Within PET-OMAD-S (machine-learned potential), Al2GaInBSb5 in Cm, #8 is found to have a volume of 27.3 Å³/atom.